Simulation summary

Compound, System, Functional, Remark, Result
aqueous cleavage of the Ge-S bond of Ge(OH)3-SGeH3 (a cluster model of sulfur-passivated germanium) by F⁻, "plus 3 explicit H2O, etchant conc. 1 M, proceeding associatively", ωB97M-V/SMD//B3LYP-D4, this method missed its lab check, "Gibbs energy of activation at 25 °C taken as the largest increase from the reactants or any preceding minimum 46.9 kJ mol⁻¹; log₁₀(k_TST/s⁻¹) per bond (25 °C, [etchant] = 1 M) 4.6; common logarithm of the per-bond second-order rate constant k2 in L mol⁻¹ s⁻¹ (Eyring theory, 25 °C, infinite dilution) 4.6"
dissociation of adsorbed EtCp into cyclo[C(CHCH3)CHCHCHCH]* and H* on the Ir(111) surface, -, harmonic transition-state theory on RPBE//rev-vdW-DF2, -, "log10 of the rate constant of the forward reaction in s⁻¹ at 200 °C 8.1; log10 of the rate constant of the forward reaction in s⁻¹ at 300 °C 9.0; log10 of the rate constant of the forward reaction in s⁻¹ at 400 °C 9.7; log10 of the reverse rate coefficient in s⁻¹ per surface site at 300 °C, for unit coverages of the reacting species 5.1"
fluorinated monoclinic HfO2(-111) surface with 18.3 F atoms per nm², "one impact of a neutral 25 eV Ar atom, incident along the normal, aimed at a point 0.1 Å from the middle of the widest gap between the top atoms, on a line that passes 1.73 Å from F 1.0 Å above the top and 1.85 Å from F 0.3 Å above the top, slab at 0 K", RPBE molecular dynamics, "not checked against measurements; the slab relaxed to another structure in this functional; one trajectory, not a mean", substrate broken-bond count (final state) 0.00
Si(100)-(2×1):H with one H bonded to each Si of every dimer, "band of the Si-Si stretch of Si bonded to three C and Si (mixed with the motion of the slab's own bonds; one mode per cell) at the reacting site after the step Si-H* + SiMe3(NMe2) → Si-SiMe3* + HNMe2, 1.2 nm² surface cell", rev-vdW-DF2, the product may have lower forms, mean bond distance of the stretching bonds 2.384 Å
gaseous RuOCl4⁺, "doublet, rearranged, cation of: tetrachlorooxoruthenium", ωB97X-D3(BJ), -, minimum Hirshfeld atomic spin population ρs(Cl) 0.00; max. Hirshfeld spin on any one Cl atom 0.13
low-density amorphous structure of InGaZnO4 at 4.75 grams per cubic centimetre, "Zn atom (bonded to 4 O; 3.56 Å from the defect) at an O vacancy (charge +2; the missing O was bonded to 3 In and 1 Ga; nearest metals In at 2.4 Å, In at 2.6 Å, Ga at 2.7 Å, In at 3.0 Å and Zn at 3.6 Å)", r²SCAN, such values missed their lab check; a learned potential made the glass; the structure isn't a minimum in HSE06; includes a lasting rearrangement of the glass, C_Q (e²qQ/h) of ⁶⁷Zn 20.2 MHz; quadrupolar asymmetry 0.88
bare GaN(10-10), "surface Ga atom (bonded to 3 N, and to O of the adsorbate; 0.1 Å below the adsorbate-free surface's top heavy atom) beside reacted acetic acid (split into C2H3O2 (on Ga) and H (on N)), coverage 1.01 per nm²", r2SCAN+rVV10, other products may be lower, Ga-N bond length (min) 1.89 Å; longest Ga–N bond length 1.93 Å; Ga(surface)-O(adsorbate) bond distance 1.92 Å
W(110) at a terrace loading of 0.9 Cl/nm², "etch step *WOCl2 + *Cl → WOCl3(g) (the W is an adatom, and takes Cl from the terrace), 1.13 nm² supercell", r2SCAN+rVV10, -, "tungsten-chlorine distance in the transition-state geometry, for the bond that forms 2.74 Å; W–Cl separation at the saddle point (shortest of 3 bonds broken in the reaction) 2.66 Å; W–Cl separation at the saddle point (longest of 3 bonds broken in the reaction) 4.45 Å; lower bound on the imaginary frequency of the transition state 101 cm⁻¹"
gaseous RhH2F, name: fluorodihydridorhodium, binary-encounter-Bethe (BEB) theory on Hartree-Fock orbitals with an ωB97M-V threshold, "not checked against measurements; Hartree-Fock's electronic state may differ from DFT's; a species has a lower, rearranged form", total electron-impact ionization cross section Q_ion(12 eV) 0.149 Å²; total electron-impact ionization cross section Q_ion(15 eV) 0.677 Å²; total electron-impact ionization cross section Q_ion(20 eV) 2.17 Å²; total electron-impact ionization cross section Q_ion(30 eV) 4.36 Å²; total electron-impact ionization cross section Q_ion(50 eV) 6.27 Å²; total electron-impact ionization cross section Q_ion(70 eV) 6.88 Å²
amorphous carbon-doped silicon oxide (SiCOH) with a methyl/Si molar ratio of two thirds (represented by Si27C18O45H54), "one Ar atom, deepest energy well in a single cell, centered 2.9 Å from the closest atom of the undisturbed matrix, with a closest contact of 3.01 Å between Ar and H", rev-vdW-DF2 on r2SCAN+rVV10 geometries, not checked against measurements; the glass is a bond-switching model, incorporation energy relative to the isolated gas species (negative if bound) -0.18 eV
pair of neutral Rh and Pt atoms in vacuum, "ΔE = E_pair − ΣE_atom, lowest electronic state identified", scalar-relativistic LDA, not checked against measurements, E_int at R = 0.4 Å 7872.7 eV; E_int at R = 0.45 Å 5458.4 eV; E_int at R = 0.5 Å 3881.1 eV; E_int at R = 0.6 Å 2114.3 eV; E_int at R = 0.7 Å 1212.4 eV; E_int at R = 0.8 Å 703.8 eV
surface reaction BF(ads) → B(ads) + F(ads) on Mo(110), -, rev-vdW-DF2, this method missed its lab check, activation energy from the adsorbed reactant 1.44 eV